DFT results

Calculations on ScRe2 (P63/mmc) with r²SCAN+rVV10 yield a ρ of 13.57 g cm⁻³, a formation energy with respect to competing phases of -162 meV per atom, a cohesive energy per atom of 7.09 eV atom⁻¹ and a DOS at the Fermi level of 0.66 per eV per atom.

With DFT (r2SCAN), we obtain for BaIr$_4$Y (F$\bar{4}$3m) a ρ of 14.50 g cm⁻³, a formation energy with respect to competing phases of 198 meV per atom, a cohesive energy per atom of 6.19 eV atom⁻¹ and a DOS at the Fermi level of 1.05 per eV per atom.

With hybrid DFT (HSE06), we obtain for Cu$_2$LiSb$_2$Sc (P$\bar{4}$m2) a ρ of 6.07 g cm⁻³.

With r²SCAN+rVV10, we obtain for ClGaS (Pmn2$_1$) a ρ of 3.21 g cm⁻³ and a cohesive energy per atom of 3.54 eV atom⁻¹.

Calculations on B$_6$Co$_2$Ru$_4$Ta$_3$ (P1) with DFT (r2SCAN) yield a ρ of 11.79 g cm⁻³, a formation energy with respect to competing phases of 19 meV per atom, a cohesive energy per atom of 6.89 eV atom⁻¹ and a DOS at the Fermi level of 0.48 per eV per atom.

With DFT (r2SCAN), we obtain for BMgOs (P6$_2$22) (no spin) a ρ of 8.93 g cm⁻³, a cohesive energy per atom of 5.08 eV atom⁻¹ and a DOS at the Fermi level of 0.54 per eV per atom.

Calculations on Be$_2$NiOs (Fm$\bar{3}$m) with DFT (r2SCAN) yield a ρ of 11.28 g cm⁻³, a cohesive energy per atom of 5.31 eV atom⁻¹ and a DOS at the Fermi level of 0.446 per eV per atom.

With DFT (PBEsol), we obtain for Ba$_3$CuHg$_2$Mg$_3$ (P$\bar{6}$2m) a ρ of 5.83 g cm⁻³ and a DOS at the Fermi level of 0.74 per eV per atom.

With DFT (PBEsol), we obtain for Ni$_2$Si$_2$Th (I4/mmm) a ρ of 8.70 g cm⁻³ and a DOS at the Fermi level of 0.53 per eV per atom. Experiment gives Ni2Si2Th (I4/mmm) a density of 8.49 g/cm³ (ThCr2Si2 type, X-ray density, X-ray diffraction).

With DFT (r2SCAN), we obtain for NaPdSnY (F$\bar{4}$3m) a ρ of 6.84 g cm⁻³, a formation energy with respect to competing phases of 107 meV per atom and a cohesive energy per atom of 3.77 eV atom⁻¹.

With DFT (PBEsol), we obtain for CuO$_2$Y$_2$ (I4/mmm) a ρ of 5.30 g cm⁻³ and a DOS at the Fermi level of 0.21 per eV per atom.

With r²SCAN+rVV10, we obtain for Bi$_2$Cs$_2$PbTe$_5$ (R$\bar{3}$m) a ρ of 6.47 g cm⁻³, a formation energy with respect to competing phases of 1 meV per atom and a cohesive energy per atom of 2.92 eV atom⁻¹.

With r²SCAN+rVV10, we obtain for TaOBr2 (Pmmn) a ρ of 6.55 g cm⁻³, a formation energy with respect to competing phases of -15 meV per atom and a cohesive energy per atom of 5.34 eV atom⁻¹.

With DFT (r2SCAN), we obtain for CsCl-type LaCd (Pm-3m) a ρ of 6.87 g cm⁻³, a formation energy with respect to competing phases of -31 meV per atom and a DOS at the Fermi level of 0.98 per eV per atom.

With r²SCAN+rVV10, we obtain for Be$_4$NaP$_3$ (Cmcm) a ρ of 2.30 g cm⁻³, a formation energy with respect to competing phases of -23 meV per atom and a cohesive energy per atom of 3.86 eV atom⁻¹.

Calculations on C$_2$CsLaN$_4$ (R$\bar{3}$m) with DFT (r2SCAN) yield a ρ of 3.66 g cm⁻³, a formation energy with respect to competing phases of 77 meV per atom and a cohesive energy per atom of 5.61 eV atom⁻¹.

With DFT (r2SCAN), we obtain for L21 GeMnRu$_2$ a ρ of 10.29 g cm⁻³, a formation energy with respect to competing phases of -156 meV per atom, a cohesive energy per atom of 5.28 eV atom⁻¹ and a DOS at the Fermi level of 0.52 per eV per atom.

Calculations on Al$_2$Li$_4$Ti (I4/mmm) with DFT (r2SCAN) yield a ρ of 1.77 g cm⁻³, a formation energy with respect to competing phases of 22 meV per atom, a cohesive energy per atom of 2.78 eV atom⁻¹ and a DOS at the Fermi level of 0.45 per eV per atom.

Calculations on Cl$_2$IK (P6$_3$/mmc) with DFT (r2SCAN) yield a ρ of 2.42 g cm⁻³, a formation energy with respect to competing phases of 54 meV per atom and a cohesive energy per atom of 2.38 eV atom⁻¹.

Calculations on FeRh$_2$S$_4$ (Fd$\bar{3}$m) with DFT (r2SCAN) yield a ρ of 5.38 g cm⁻³ and a cohesive energy per atom of 4.50 eV atom⁻¹.

With DFT (PBE), we obtain for CaC2-type C$_2$Y a ρ of 4.48 g cm⁻³, a formation energy with respect to competing phases of 63 meV per atom, a cohesive energy per atom of 6.85 eV atom⁻¹ and a DOS at the Fermi level of 0.26 per eV per atom. Experimentally, it has a density of 4.528 g/cm³ (CaC2 type) and a cohesive energy of 6.81 eV per atom (tetragonal, atomization energy from thermochemical data at 298 K).

Calculations on NaPt$_2$Sr (P$\bar{6}$m2) with r²SCAN+rVV10 yield a ρ of 8.17 g cm⁻³, a formation energy with respect to competing phases of 254 meV per atom, a cohesive energy per atom of 4.27 eV atom⁻¹ and a DOS at the Fermi level of 0.49 per eV per atom.

Calculations on BaCl$_4$Pb (I4$_1$/amd) with DFT (r2SCAN) yield a ρ of 4.38 g cm⁻³, a formation energy with respect to competing phases of 16 meV per atom and a cohesive energy per atom of 3.83 eV atom⁻¹.

With DFT (r2SCAN), we obtain for CaN$_2$Ti$_2$ (I4/mmm) a ρ of 3.89 g cm⁻³, a formation energy with respect to competing phases of 653 meV per atom, a cohesive energy per atom of 5.11 eV atom⁻¹ and a DOS at the Fermi level of 0.51 per eV per atom.